Relaxed structures from a DFT study of the reaction C6H9* + H2 → BuCCH + H* at a full inhibitor layer of 1-hexyne (bound by BuCCH → C6H9* + ½ H2; 6.1 per nm²) on bare Cu(111)

They can include metastable forms and reference structures, such as a clean host or a free molecule. Learned potentials proposed many of the starting structures, and made any amorphous part.

A slab (C54Cu108H81), relaxed in r2SCAN+rVV10 with the first 54 atoms held:
243
Lattice="13.0813 0 0 -6.5407 11.3288 0 0 0 30" pbc="T T F"
Cu 2.907 0 6
Cu 7.267 0 6
Cu 11.628 0 6
Cu 0.727 1.259 6
Cu 5.087 1.259 6
Cu 9.448 1.259 6
Cu -1.454 2.518 6
Cu 2.907 2.518 6
Cu 7.267 2.518 6
Cu 0.727 3.776 6
Cu 5.087 3.776 6
Cu 9.448 3.776 6
Cu -1.454 5.035 6
Cu 2.907 5.035 6
Cu 7.267 5.035 6
Cu -3.634 6.294 6
Cu 0.727 6.294 6
Cu 5.087 6.294 6
Cu -1.454 7.553 6
Cu 2.907 7.553 6
Cu 7.267 7.553 6
Cu -3.634 8.811 6
Cu 0.727 8.811 6
Cu 5.087 8.811 6
Cu -5.814 10.07 6
Cu -1.453 10.07 6
Cu 2.907 10.07 6
Cu 1.454 0 8.056
Cu 5.814 0 8.056
Cu 10.174 0 8.056
Cu -0.727 1.259 8.056
Cu 3.634 1.259 8.056
Cu 7.994 1.259 8.056
Cu 1.454 2.518 8.056
Cu 5.814 2.518 8.056
Cu 10.174 2.518 8.056
Cu -0.727 3.776 8.056
Cu 3.634 3.776 8.056
Cu 7.994 3.776 8.056
Cu -2.907 5.035 8.056
Cu 1.454 5.035 8.056
Cu 5.814 5.035 8.056
Cu -0.727 6.294 8.056
Cu 3.634 6.294 8.056
Cu 7.994 6.294 8.056
Cu -2.907 7.553 8.056
Cu 1.454 7.553 8.056
Cu 5.814 7.553 8.056
Cu -5.087 8.811 8.056
Cu -0.727 8.811 8.056
Cu 3.634 8.811 8.056
Cu -2.907 10.07 8.056
Cu 1.454 10.07 8.056
Cu 5.814 10.07 8.056
Cu 2.175 1.253 10.068
Cu 6.536 1.253 10.068
Cu 10.896 1.253 10.068
Cu 0 2.509 10.126
Cu 4.361 2.509 10.126
Cu 8.721 2.509 10.126
Cu 2.172 3.763 10.126
Cu 6.533 3.763 10.126
Cu 10.893 3.763 10.126
Cu -0.005 5.029 10.068
Cu 4.355 5.029 10.068
Cu 8.716 5.029 10.068
Cu -2.18 6.285 10.126
Cu 2.18 6.285 10.126
Cu 6.541 6.285 10.126
Cu -0.008 7.539 10.126
Cu 4.352 7.539 10.125
Cu 8.713 7.539 10.126
Cu -2.185 8.805 10.068
Cu 2.175 8.805 10.068
Cu 6.535 8.805 10.068
Cu -4.36 10.061 10.125
Cu 0.001 10.061 10.126
Cu 4.361 10.061 10.126
Cu -2.188 11.315 10.125
Cu 2.172 11.315 10.126
Cu 6.533 11.315 10.125
Cu 2.902 0 12.172
Cu 7.262 0.001 12.173
Cu 11.623 0 12.172
Cu 0.73 1.248 12.152
Cu 5.09 1.248 12.151
Cu 9.451 1.249 12.152
Cu -1.449 2.516 12.153
Cu 2.912 2.515 12.152
Cu 7.273 2.516 12.152
Cu 0.721 3.777 12.173
Cu 5.082 3.777 12.173
Cu 9.442 3.777 12.173
Cu -1.45 5.025 12.152
Cu 2.91 5.024 12.151
Cu 7.271 5.025 12.152
Cu -3.629 6.293 12.152
Cu 0.732 6.292 12.152
Cu 5.092 6.292 12.152
Cu -1.459 7.554 12.174
Cu 2.902 7.552 12.172
Cu 7.262 7.554 12.173
Cu -3.63 8.801 12.151
Cu 0.731 8.801 12.152
Cu 5.091 8.8 12.151
Cu -5.808 10.068 12.151
Cu -1.448 10.068 12.151
Cu 2.912 10.069 12.152
C 2.259 1.133 13.597
C 6.619 1.135 13.597
C 10.982 1.132 13.597
C 0.079 4.911 13.597
C 4.438 4.911 13.597
C 8.8 4.911 13.597
C -2.102 8.689 13.597
C 2.26 8.686 13.597
C 6.617 8.69 13.597
C 1.973 1.843 14.576
C 6.332 1.844 14.576
C 10.695 1.844 14.574
C -0.208 5.62 14.576
C 4.154 5.62 14.577
C 8.516 5.622 14.575
C -2.389 9.394 14.578
C 1.974 9.397 14.574
C 6.334 9.394 14.579
C 1.635 2.626 15.746
C 5.992 2.626 15.747
C 10.356 2.627 15.745
H 0.554 2.822 15.745
H 4.911 2.82 15.745
H 9.275 2.821 15.743
H 2.109 3.614 15.667
H 6.465 3.615 15.668
H 10.83 3.615 15.665
C -0.548 6.402 15.747
C 3.814 6.402 15.747
C 8.18 6.405 15.746
H -1.63 6.595 15.745
H 2.732 6.594 15.747
H 7.1 6.607 15.743
H -0.076 7.391 15.668
H 4.285 7.392 15.666
H 8.66 7.391 15.668
C -2.729 10.176 15.749
C 1.635 10.18 15.745
H -3.811 10.367 15.749
H 0.553 10.373 15.743
H 4.916 10.375 15.748
H -2.26 11.167 15.669
H 2.107 11.169 15.665
H 6.473 11.165 15.672
C 5.997 10.177 15.75
H 1.605 0.939 17.089
H 5.966 0.937 17.088
H 10.329 0.938 17.086
H 3.133 1.789 17.055
H 7.492 1.793 17.056
H 11.855 1.792 17.054
C 2.047 1.941 17.055
C 6.405 1.941 17.056
C 10.769 1.941 17.054
H -0.574 4.713 17.088
H 3.795 4.715 17.089
H 8.14 4.716 17.086
H 0.952 5.567 17.055
H 5.317 5.575 17.056
H 9.672 5.56 17.056
C -0.134 5.716 17.056
C 4.231 5.72 17.056
C 8.587 5.716 17.055
H -2.749 8.489 17.092
H 1.611 8.492 17.086
H 5.962 8.489 17.091
H -1.226 9.348 17.058
H 3.135 9.348 17.054
H 7.491 9.337 17.06
C -2.313 9.493 17.058
C 2.049 9.496 17.054
C 6.406 9.49 17.059
H 2.07 3.731 18.246
H 6.418 3.731 18.247
H 10.786 3.731 18.245
H -0.116 7.506 18.248
H 4.24 7.51 18.247
H 8.615 7.505 18.249
H -2.301 11.284 18.249
H 2.062 11.285 18.246
C 1.633 2.727 18.29
C 5.986 2.724 18.291
C 10.351 2.726 18.289
H 0.547 2.879 18.273
H 4.9 2.869 18.274
H 9.265 2.875 18.27
C -0.552 6.501 18.291
C 3.81 6.503 18.291
C 8.173 6.502 18.291
H -1.638 6.649 18.274
H 2.723 6.646 18.273
H 7.088 6.658 18.272
C -2.733 10.277 18.293
C 1.629 10.279 18.289
C 5.99 10.276 18.294
H -3.819 10.421 18.276
H 0.543 10.425 18.27
H 4.905 10.428 18.276
H 6.429 11.28 18.251
H 3.12 1.915 19.648
H 7.478 1.918 19.648
H 11.84 1.917 19.648
C 2.036 2.047 19.592
C 6.393 2.045 19.592
C 10.755 2.046 19.59
H 0.938 5.689 19.648
H 5.303 5.699 19.648
H 9.656 5.682 19.649
C -0.147 5.819 19.591
C 4.218 5.825 19.592
C 8.573 5.818 19.591
H 3.119 9.474 19.649
C -2.325 9.599 19.594
C 2.034 9.599 19.59
C 6.392 9.595 19.595
H 1.582 1.055 19.675
H 5.945 1.051 19.674
H 10.305 1.053 19.672
H -0.598 4.826 19.673
H 3.77 4.831 19.676
H 8.116 4.828 19.672
H -2.773 8.605 19.678
H 1.587 8.604 19.67
H 5.937 8.603 19.678
H -1.24 9.472 19.65
H 7.476 9.461 19.653
H 1.725 2.631 20.461
H 6.079 2.626 20.462
H 10.441 2.628 20.459
H -0.459 6.401 20.462
H 3.904 6.407 20.462
H 8.262 6.401 20.461
H -2.638 10.181 20.464
H 1.717 10.179 20.459
H 6.081 10.178 20.465

A slab (C54Cu108H83), relaxed in r2SCAN+rVV10 with the first 54 atoms held:
245
Lattice="13.0813 0 0 -6.5407 11.3288 0 0 0 30" pbc="T T F"
Cu 2.907 0 6
Cu 7.267 0 6
Cu 11.628 0 6
Cu 0.727 1.259 6
Cu 5.087 1.259 6
Cu 9.448 1.259 6
Cu -1.454 2.518 6
Cu 2.907 2.518 6
Cu 7.267 2.518 6
Cu 0.727 3.776 6
Cu 5.087 3.776 6
Cu 9.448 3.776 6
Cu -1.454 5.035 6
Cu 2.907 5.035 6
Cu 7.267 5.035 6
Cu -3.634 6.294 6
Cu 0.727 6.294 6
Cu 5.087 6.294 6
Cu -1.454 7.553 6
Cu 2.907 7.553 6
Cu 7.267 7.553 6
Cu -3.634 8.811 6
Cu 0.727 8.811 6
Cu 5.087 8.811 6
Cu -5.814 10.07 6
Cu -1.453 10.07 6
Cu 2.907 10.07 6
Cu 1.454 0 8.056
Cu 5.814 0 8.056
Cu 10.174 0 8.056
Cu -0.727 1.259 8.056
Cu 3.634 1.259 8.056
Cu 7.994 1.259 8.056
Cu 1.454 2.518 8.056
Cu 5.814 2.518 8.056
Cu 10.174 2.518 8.056
Cu -0.727 3.776 8.056
Cu 3.634 3.776 8.056
Cu 7.994 3.776 8.056
Cu -2.907 5.035 8.056
Cu 1.454 5.035 8.056
Cu 5.814 5.035 8.056
Cu -0.727 6.294 8.056
Cu 3.634 6.294 8.056
Cu 7.994 6.294 8.056
Cu -2.907 7.553 8.056
Cu 1.454 7.553 8.056
Cu 5.814 7.553 8.056
Cu -5.087 8.811 8.056
Cu -0.727 8.811 8.056
Cu 3.634 8.811 8.056
Cu -2.907 10.07 8.056
Cu 1.454 10.07 8.056
Cu 5.814 10.07 8.056
Cu 2.171 1.249 10.063
Cu 6.533 1.255 10.065
Cu 10.895 1.255 10.07
Cu -0.006 2.51 10.124
Cu 4.365 2.515 10.138
Cu 8.723 2.506 10.125
Cu 2.163 3.748 10.112
Cu 6.555 3.765 10.116
Cu 10.89 3.764 10.114
Cu -0.011 5.031 10.07
Cu 4.365 5.028 10.073
Cu 8.69 5.032 10.106
Cu -2.189 6.286 10.123
Cu 2.171 6.295 10.107
Cu 6.548 6.281 10.143
Cu -0.012 7.536 10.128
Cu 4.354 7.539 10.133
Cu 8.712 7.543 10.129
Cu -2.189 8.804 10.068
Cu 2.172 8.808 10.066
Cu 6.533 8.805 10.067
Cu -4.359 10.067 10.124
Cu -0.001 10.058 10.118
Cu 4.36 10.064 10.125
Cu -2.186 11.318 10.124
Cu 2.174 11.312 10.119
Cu 6.528 11.318 10.123
Cu 0.724 1.264 12.144
Cu 7.291 2.473 12.141
Cu -1.47 5.025 12.143
Cu 2.909 5.018 12.068
Cu 0.727 8.791 12.149
Cu -5.801 10.091 12.143
Cu -1.447 10.07 12.146
Cu 2.909 10.055 12.149
Cu 2.91 0.02 12.171
Cu 11.619 0.009 12.18
Cu 5.098 1.244 12.163
Cu 9.456 1.23 12.153
Cu 2.92 2.525 12.163
Cu 11.625 2.512 12.15
Cu 5.092 3.747 12.158
Cu 0.714 3.779 12.171
Cu 9.433 3.762 12.153
Cu 0.73 6.282 12.157
Cu 5.038 6.334 12.161
Cu 9.425 6.306 12.156
Cu 2.89 7.535 12.176
Cu -1.465 7.556 12.172
Cu 7.264 7.585 12.168
Cu -3.623 8.82 12.155
Cu 5.092 8.825 12.155
Cu 0.725 11.308 12.16
Cu 7.236 5.005 12.309
C 2.23 1.147 13.594
C 6.637 1.105 13.595
C 10.965 1.144 13.611
C 0.028 4.907 13.588
C 9.01 4.897 13.625
C 5.625 4.987 13.599
C -2.083 8.707 13.599
C 2.249 8.68 13.59
C 6.64 8.745 13.593
C 5.126 5.738 14.462
C 1.753 1.661 14.619
C 6.383 1.721 14.641
C 10.679 1.796 14.628
H 3.055 4.338 14.598
C -0.255 5.599 14.579
C 8.807 5.679 14.568
C -2.342 9.399 14.597
C 1.976 9.359 14.592
C 6.367 9.413 14.603
H 2.434 4.734 14.738
H 3.477 6.662 15.338
C 4.532 6.46 15.57
H 7.389 6.745 15.637
H 5.002 7.449 15.644
H 9.278 2.85 15.749
H 1.327 3.362 15.732
C 8.451 6.476 15.723
H -4.082 7.428 15.699
H -0.17 7.38 15.658
H 2.138 11.088 15.742
H -2.226 11.173 15.686
H 6.422 11.185 15.692
C 1.231 2.274 15.82
C 6.062 2.467 15.837
C 10.339 2.571 15.804
H 6.523 3.462 15.767
H 10.891 3.521 15.771
C -0.586 6.368 15.76
H -1.675 6.502 15.802
C 1.658 10.101 15.792
C -2.67 10.172 15.777
C 6.016 10.17 15.787
H -3.756 10.337 15.799
H 0.579 10.303 15.812
H 4.924 10.295 15.818
H 0.151 2.085 15.882
H 4.978 2.649 15.859
H 4.162 4.726 16.795
C 4.651 5.701 16.899
H 3.011 1.882 16.976
H 8.165 4.788 17.032
H 1.01 5.632 17.008
C 8.706 5.742 17.046
H 3.172 9.204 17.038
H 10.066 0.899 17.143
H 7.581 1.632 17.122
C 1.926 1.791 17.099
C 6.494 1.774 17.134
C 10.625 1.841 17.123
H -0.459 4.684 17.103
H 5.708 5.492 17.098
H 9.768 5.482 17.115
C -0.083 5.712 17.052
H 1.644 8.355 17.051
H -2.596 8.477 17.11
H 6.149 8.49 17.132
H -1.12 9.409 17.071
C 2.087 9.357 17.063
C -2.211 9.502 17.08
C 6.506 9.524 17.09
H 7.6 9.459 17.073
H 1.727 0.722 17.233
H 6.058 0.77 17.171
H 11.682 1.558 17.159
H 2.976 6.615 17.887
C 4.043 6.452 18.075
H 4.486 7.453 18.139
H 1.783 3.613 18.222
H 7.218 6.765 18.213
H -4.293 7.527 18.244
H -0.128 7.503 18.243
C 1.478 2.566 18.33
H 4.999 2.723 18.346
C 10.281 2.676 18.348
H 9.217 2.94 18.321
H 6.531 3.561 18.326
H 10.823 3.628 18.299
C -0.499 6.474 18.302
H -1.592 6.555 18.326
C 8.291 6.55 18.268
C 1.692 10.079 18.343
H -3.754 10.34 18.314
C -2.662 10.252 18.325
C 6.041 10.27 18.332
H 4.949 10.366 18.306
H 2.117 11.088 18.338
H -2.285 11.281 18.29
H 6.428 11.295 18.31
H 0.382 2.58 18.371
C 6.084 2.561 18.37
H 0.605 10.22 18.357
H 3.759 4.738 19.377
C 4.229 5.725 19.399
C 2.031 1.994 19.628
H 3.124 1.973 19.617
H 8.091 4.881 19.643
H 5.29 5.576 19.619
H 1.088 5.749 19.594
C -0.004 5.819 19.584
C 8.604 5.845 19.581
H 1.701 8.337 19.639
H 3.221 9.228 19.628
C 2.133 9.341 19.599
C -2.222 9.581 19.619
C 6.465 9.588 19.626
H 10.078 1.016 19.735
H 7.559 1.738 19.732
H 11.676 1.753 19.732
C 6.476 1.878 19.672
C 10.607 1.97 19.657
H -0.396 4.803 19.683
H 9.675 5.65 19.679
H -2.629 8.568 19.694
H 6.051 8.578 19.693
H -1.133 9.498 19.675
H 7.554 9.497 19.687
H 6.014 0.89 19.753
H 1.688 0.966 19.781
H 3.791 6.285 20.229
H 8.292 6.444 20.44
H 6.167 2.463 20.541
H 1.717 2.584 20.492
H 10.328 2.578 20.52
H -0.31 6.384 20.467
H 1.828 9.872 20.504
H -2.559 10.142 20.494
H 6.127 10.146 20.502

A slab (C54Cu108H83), relaxed in r2SCAN+rVV10 with the first 54 atoms held:
245
Lattice="13.0813 0 0 -6.5407 11.3288 0 0 0 30" pbc="T T F"
Cu 2.907 0 6
Cu 7.267 0 6
Cu 11.628 0 6
Cu 0.727 1.259 6
Cu 5.087 1.259 6
Cu 9.448 1.259 6
Cu -1.454 2.518 6
Cu 2.907 2.518 6
Cu 7.267 2.518 6
Cu 0.727 3.776 6
Cu 5.087 3.776 6
Cu 9.448 3.776 6
Cu -1.454 5.035 6
Cu 2.907 5.035 6
Cu 7.267 5.035 6
Cu -3.634 6.294 6
Cu 0.727 6.294 6
Cu 5.087 6.294 6
Cu -1.454 7.553 6
Cu 2.907 7.553 6
Cu 7.267 7.553 6
Cu -3.634 8.811 6
Cu 0.727 8.811 6
Cu 5.087 8.811 6
Cu -5.814 10.07 6
Cu -1.453 10.07 6
Cu 2.907 10.07 6
Cu 1.454 0 8.056
Cu 5.814 0 8.056
Cu 10.174 0 8.056
Cu -0.727 1.259 8.056
Cu 3.634 1.259 8.056
Cu 7.994 1.259 8.056
Cu 1.454 2.518 8.056
Cu 5.814 2.518 8.056
Cu 10.174 2.518 8.056
Cu -0.727 3.776 8.056
Cu 3.634 3.776 8.056
Cu 7.994 3.776 8.056
Cu -2.907 5.035 8.056
Cu 1.454 5.035 8.056
Cu 5.814 5.035 8.056
Cu -0.727 6.294 8.056
Cu 3.634 6.294 8.056
Cu 7.994 6.294 8.056
Cu -2.907 7.553 8.056
Cu 1.454 7.553 8.056
Cu 5.814 7.553 8.056
Cu -5.087 8.811 8.056
Cu -0.727 8.811 8.056
Cu 3.634 8.811 8.056
Cu -2.907 10.07 8.056
Cu 1.454 10.07 8.056
Cu 5.814 10.07 8.056
Cu 2.173 1.25 10.067
Cu 6.539 1.257 10.071
Cu 10.894 1.253 10.066
Cu -0.003 2.508 10.12
Cu 4.364 2.504 10.136
Cu 8.721 2.513 10.13
Cu 2.174 3.757 10.129
Cu 6.534 3.766 10.13
Cu 10.893 3.763 10.123
Cu -0.003 5.027 10.068
Cu 4.357 5.027 10.07
Cu 8.716 5.031 10.069
Cu -2.177 6.283 10.121
Cu 2.183 6.281 10.128
Cu 6.541 6.288 10.128
Cu -0.005 7.536 10.123
Cu 4.351 7.538 10.127
Cu 8.713 7.541 10.123
Cu -2.185 8.805 10.067
Cu 2.175 8.803 10.068
Cu 6.533 8.806 10.068
Cu -4.361 10.062 10.125
Cu -0.002 10.059 10.123
Cu 4.357 10.059 10.124
Cu -2.187 11.316 10.13
Cu 2.17 11.315 10.126
Cu 6.528 11.313 10.121
Cu 0.706 1.247 12.138
Cu 11.621 2.516 12.148
Cu -3.62 6.306 12.145
Cu 0.73 8.797 12.149
Cu 2.908 0.003 12.175
Cu 5.109 1.24 12.173
Cu 9.45 1.249 12.153
Cu 2.913 2.489 12.161
Cu 7.281 2.543 12.161
Cu 0.724 3.767 12.169
Cu 5.079 3.773 12.182
Cu 9.45 3.79 12.173
Cu -1.442 5.024 12.152
Cu 2.912 5.011 12.157
Cu 7.282 5.041 12.157
Cu 0.737 6.289 12.151
Cu 5.096 6.294 12.153
Cu -1.451 7.551 12.164
Cu 2.902 7.551 12.177
Cu 7.266 7.564 12.174
Cu -3.628 8.808 12.151
Cu 5.087 8.804 12.151
Cu -5.809 10.068 12.152
Cu -1.45 10.064 12.153
Cu 2.904 10.068 12.153
Cu 0.714 11.322 12.167
Cu 5.069 11.324 12.167
C 2.17 1.086 13.592
C 10.983 1.134 13.599
C 6.65 1.166 13.589
C 0.091 4.905 13.593
C 4.447 4.923 13.599
C 8.849 4.947 13.598
C -2.099 8.669 13.593
C 2.252 8.689 13.6
C 6.614 8.696 13.599
C 6.729 2.009 14.503
C 1.706 1.691 14.573
C 10.771 1.815 14.615
C -0.154 5.634 14.568
C 4.165 5.657 14.561
C 8.59 5.656 14.584
C 6.259 9.335 14.602
C -2.385 9.383 14.568
C 1.979 9.401 14.58
H 4.009 2.287 15.233
H 5.86 3.546 15.589
H 7.597 3.527 15.639
H 0.064 7.402 15.647
H 8.546 7.461 15.63
C 1.304 2.437 15.748
H 0.23 2.652 15.696
C 6.721 2.87 15.665
H 1.799 3.418 15.716
H -2.048 3.551 15.742
C -0.452 6.436 15.736
C 3.83 6.45 15.726
H -1.523 6.679 15.735
H 2.761 6.7 15.694
H 4.357 7.413 15.668
C -2.71 10.172 15.738
C 1.654 10.195 15.748
H -3.789 10.383 15.74
H 0.588 10.46 15.716
H 6.147 11.099 15.703
H -2.222 11.153 15.656
H 2.194 11.15 15.691
C 10.487 2.598 15.799
H 9.427 2.873 15.788
C 8.227 6.418 15.761
H 7.13 6.455 15.828
C 5.834 10.05 15.788
H 4.736 10.076 15.813
H 4.078 2.648 15.882
H 5.964 1.247 16.872
H 2.706 1.435 17.04
C 6.677 2.073 16.977
H 1.018 5.553 17.048
C -0.063 5.738 17.047
C 4.172 5.735 17.039
H -3.182 5.908 17.03
H -1.22 9.3 17.032
C -2.3 9.485 17.047
H 1.085 0.792 17.132
H 10.321 0.897 17.116
H 7.655 1.607 17.138
C 1.653 1.726 17.062
C 10.815 1.875 17.111
H -0.536 4.751 17.079
H 3.654 4.768 17.06
H 8.577 4.771 17.111
H 5.243 5.504 17.051
C 8.807 5.839 17.06
H 6.127 8.363 17.101
H -2.775 8.499 17.098
H 1.466 8.508 17.075
H 3.051 9.239 17.086
C 6.376 9.429 17.084
C 1.982 9.474 17.062
H 7.471 9.481 17.073
H 11.889 1.669 17.153
H 5.257 3.251 18.069
C 6.295 2.921 18.183
H 1.943 3.534 18.18
H 6.898 3.837 18.196
H 0.004 7.526 18.24
H 4.31 7.513 18.239
H -2.198 11.288 18.207
C 1.393 2.591 18.287
C 10.391 2.674 18.336
H 0.335 2.87 18.326
H 9.31 2.85 18.29
H 10.854 3.667 18.301
C -0.457 6.534 18.283
C 3.805 6.541 18.276
H 7.171 6.48 18.289
C 8.267 6.53 18.304
H -1.537 6.714 18.267
H 2.732 6.763 18.26
H 8.515 7.597 18.27
H 4.741 10.059 18.326
C 5.836 10.1 18.339
C -2.671 10.301 18.276
C 1.599 10.279 18.295
H -3.751 10.49 18.272
H 0.53 10.52 18.253
H 2.119 11.243 18.273
H 6.09 11.164 18.326
H 5.858 1.267 19.52
C 6.459 2.181 19.503
H 2.87 1.685 19.59
C 1.8 1.91 19.586
C 10.741 1.986 19.649
H 3.651 4.858 19.639
H 5.239 5.622 19.623
H 1.01 5.674 19.633
C -0.069 5.844 19.583
C 4.164 5.822 19.569
C 8.784 5.918 19.599
H -1.193 9.455 19.623
C 6.36 9.467 19.621
C -2.272 9.625 19.58
C 1.917 9.562 19.601
H 1.267 0.964 19.721
H 10.271 1 19.715
H 11.82 1.838 19.742
H 7.5 1.888 19.665
H -0.557 4.869 19.672
H 8.494 4.866 19.68
H -3.206 5.957 19.65
H 6.089 8.41 19.68
H 1.392 8.606 19.668
H -2.76 8.651 19.682
H 2.987 9.35 19.685
H 7.451 9.527 19.672
H 6.15 2.798 20.35
H 3.889 6.412 20.446
H -2.55 10.229 20.447
H 1.587 2.539 20.453
H 10.41 2.573 20.508
H -0.354 6.439 20.453
H 8.39 6.441 20.473
H 5.959 9.966 20.506
H 1.627 10.163 20.466

A slab (C54Cu108H81), relaxed in r2SCAN+rVV10 with the first 54 atoms held:
243
Lattice="13.0813 0 0 -6.5407 11.3288 0 0 0 30" pbc="T T F"
Cu 2.907 0 6
Cu 7.267 0 6
Cu 11.628 0 6
Cu 0.727 1.259 6
Cu 5.087 1.259 6
Cu 9.448 1.259 6
Cu -1.454 2.518 6
Cu 2.907 2.518 6
Cu 7.267 2.518 6
Cu 0.727 3.776 6
Cu 5.087 3.776 6
Cu 9.448 3.776 6
Cu -1.454 5.035 6
Cu 2.907 5.035 6
Cu 7.267 5.035 6
Cu -3.634 6.294 6
Cu 0.727 6.294 6
Cu 5.087 6.294 6
Cu -1.454 7.553 6
Cu 2.907 7.553 6
Cu 7.267 7.553 6
Cu -3.634 8.811 6
Cu 0.727 8.811 6
Cu 5.087 8.811 6
Cu -5.814 10.07 6
Cu -1.453 10.07 6
Cu 2.907 10.07 6
Cu 1.454 0 8.056
Cu 5.814 0 8.056
Cu 10.174 0 8.056
Cu -0.727 1.259 8.056
Cu 3.634 1.259 8.056
Cu 7.994 1.259 8.056
Cu 1.454 2.518 8.056
Cu 5.814 2.518 8.056
Cu 10.174 2.518 8.056
Cu -0.727 3.776 8.056
Cu 3.634 3.776 8.056
Cu 7.994 3.776 8.056
Cu -2.907 5.035 8.056
Cu 1.454 5.035 8.056
Cu 5.814 5.035 8.056
Cu -0.727 6.294 8.056
Cu 3.634 6.294 8.056
Cu 7.994 6.294 8.056
Cu -2.907 7.553 8.056
Cu 1.454 7.553 8.056
Cu 5.814 7.553 8.056
Cu -5.087 8.811 8.056
Cu -0.727 8.811 8.056
Cu 3.634 8.811 8.056
Cu -2.907 10.07 8.056
Cu 1.454 10.07 8.056
Cu 5.814 10.07 8.056
Cu 2.177 1.249 10.05
Cu 6.541 1.255 10.067
Cu 10.899 1.251 10.068
Cu -0.003 2.522 10.134
Cu 4.353 2.51 10.137
Cu 8.72 2.506 10.121
Cu 2.159 3.767 10.139
Cu 6.532 3.763 10.123
Cu 10.892 3.76 10.122
Cu 0.007 5.007 10.094
Cu 4.355 5.025 10.067
Cu 8.718 5.031 10.068
Cu -2.177 6.282 10.123
Cu 2.183 6.284 10.122
Cu 6.542 6.283 10.122
Cu -0.01 7.533 10.12
Cu 4.354 7.537 10.122
Cu 8.717 7.542 10.132
Cu -2.183 8.803 10.084
Cu 2.172 8.802 10.067
Cu 6.531 8.802 10.066
Cu -4.373 10.049 10.108
Cu -0.007 10.058 10.136
Cu 4.36 10.059 10.122
Cu -2.169 11.317 10.107
Cu 2.171 11.311 10.12
Cu 6.535 11.325 10.138
Cu 2.91 0.002 12.078
Cu 9.445 1.24 12.147
Cu 7.273 2.518 12.147
Cu 11.618 2.507 12.144
Cu -1.444 5.006 12.141
Cu 2.924 5.027 12.143
Cu 7.272 5.024 12.148
Cu 0.746 6.277 12.135
Cu 5.099 6.291 12.148
Cu 0.728 8.799 12.147
Cu 5.094 8.799 12.147
Cu 2.912 10.064 12.147
Cu 7.262 0.002 12.168
Cu 0.748 1.227 12.151
Cu 5.079 1.249 12.16
Cu 2.923 2.479 12.157
Cu 5.082 3.773 12.179
Cu 9.44 3.772 12.163
Cu -3.626 6.295 12.151
Cu -1.454 7.543 12.174
Cu 2.906 7.551 12.167
Cu 7.262 7.553 12.168
Cu -3.643 8.815 12.165
Cu -5.795 10.083 12.158
Cu -1.455 10.093 12.181
Cu 5.08 11.323 12.174
Cu 0.721 3.78 12.373
C 6.633 1.143 13.59
C 10.955 1.131 13.588
C 1.618 2.158 13.622
C 4.445 4.928 13.595
C 8.8 4.9 13.586
C -0.058 5.132 13.636
C -2.08 8.656 13.602
C 2.262 8.685 13.589
C 6.62 8.688 13.587
C -2.443 9.596 14.343
C 8.542 5.643 14.548
C 6.374 9.44 14.546
C 6.372 1.867 14.565
C 10.72 1.869 14.559
C 4.171 5.62 14.589
C 1.992 9.398 14.569
C -0.279 5.802 14.658
C 1.557 2.566 14.788
H 4.224 0.113 15.336
C -2.819 10.471 15.448
H -3.896 10.684 15.4
H 6.49 3.65 15.643
H 10.966 3.632 15.646
H 8.741 7.421 15.62
H 2.113 11.186 15.634
H 6.591 11.212 15.631
C 6.043 2.65 15.738
C 10.438 2.672 15.732
H 9.369 2.927 15.739
C 8.241 6.447 15.714
H 7.166 6.673 15.724
H -1.668 6.89 15.748
H 4.272 7.405 15.66
H -0.084 7.615 15.653
C 1.67 10.185 15.74
C 6.078 10.243 15.714
H 5.006 10.484 15.718
H 4.957 2.818 15.761
C 3.843 6.398 15.766
H 2.755 6.549 15.802
C -0.596 6.651 15.789
H 0.584 10.351 15.771
H 1.911 4.167 16.045
C 1.405 3.192 16.076
H 0.341 3.424 16.217
H -1.373 9.662 16.828
C -2.456 9.834 16.798
H -2.916 8.841 16.856
H 11.9 1.768 17.038
H 7.594 1.878 17.025
C 6.503 1.98 17.04
C 10.822 1.964 17.038
H 9.732 5.575 17.01
H 5.421 5.654 17.035
C 8.652 5.761 17.023
H 7.547 9.341 17.011
H 3.233 9.44 17.028
C 2.141 9.529 17.045
C 6.469 9.538 17.019
H 6.107 0.959 17.074
H 10.338 0.98 17.065
H 2.99 2.202 17.147
H 3.943 4.725 17.126
H 8.177 4.774 17.073
C 4.33 5.748 17.068
H 1.756 8.504 17.09
H 5.985 8.555 17.051
H 1.447 1.383 17.238
H 0.832 5.884 17.219
C -0.248 6.063 17.16
C 1.914 2.374 17.262
H -0.722 5.08 17.261
H 4.105 0.335 17.928
C -2.881 10.666 18
H -3.965 10.821 17.968
H 10.92 3.74 18.247
H 6.468 3.762 18.244
H 7.198 6.769 18.24
H -1.767 7.121 18.247
H -4.328 7.559 18.195
H 4.272 7.558 18.23
H -0.225 7.941 18.207
H -6.519 11.324 18.212
H 2.075 11.326 18.223
C 6.066 2.743 18.281
C 10.436 2.757 18.278
H 4.975 2.856 18.267
H 9.359 2.958 18.257
C 3.911 6.526 18.308
H 2.817 6.598 18.333
C 8.276 6.573 18.253
C -0.686 6.953 18.312
C 1.697 10.299 18.279
C 6.093 10.335 18.26
H 0.604 10.388 18.27
H 5.013 10.521 18.254
C 1.627 3.049 18.595
H 2.094 4.041 18.608
H 0.548 3.23 18.679
C -2.493 10.028 19.328
H -2.949 9.04 19.441
H -1.411 9.893 19.401
H 10.301 1.076 19.646
H 11.877 1.863 19.635
H 7.58 1.961 19.629
C 10.801 2.046 19.575
C 6.492 2.065 19.576
H 9.74 5.718 19.607
C 4.415 5.901 19.602
H 5.507 5.852 19.617
C 8.662 5.89 19.557
H 6.016 8.659 19.639
H 7.572 9.486 19.601
H 3.239 9.578 19.627
C 6.491 9.641 19.555
C 2.148 9.652 19.58
H 6.064 1.061 19.651
H 3.189 2.072 19.744
H 4.042 4.88 19.718
H 8.171 4.917 19.652
C -0.336 6.361 19.67
H 1.749 8.638 19.674
H 1.632 1.249 19.806
C 2.108 2.234 19.788
H -0.809 5.384 19.806
H 0.743 6.213 19.769
H -2.813 10.641 20.173
H 10.512 2.635 20.449
H 8.379 6.492 20.424
H 1.815 10.224 20.449
H 6.199 10.228 20.429
H 6.168 2.633 20.451
H 4.095 6.475 20.474
H -0.663 7.007 20.488
H 1.882 2.731 20.733
